DFT results

| crystal | symmetry | system | functional | remark | Q_eff(V_Al, ⟂ c, 300 °C) = E_f + E_m [eV] | Q_eff(V_Ru, ⟂ c, 300 °C) = E_f + E_m [eV] | effective activation energy for diffusion in the basal plane via the Al antisite-vacancy pair at 300 °C (formation + migration) [eV] | effective activation energy for diffusion in the basal plane via the Ru antisite-vacancy pair at 300 °C (formation + migration) [eV] | Q_eff for basal-plane diffusion via divacancies at 300 °C, E_f + E_m [eV] | Q_eff (E_f + E_m) for diffusion via Al interstitials, ⊥ c, 300 °C [eV] |
|---|---|---|---|---|---|---|---|---|---|---|
| Ru2Al3 | I4/mmm | 0.2 at.% excess Ru | r²SCAN + dilute-defect thermodynamics | this method missed its lab check on diffusion in compounds; uses lower magnetic states in which it wasn't relaxed | 2.51 | 5.82 | 9.09 | 2.35 | 5.81 | 6.04 |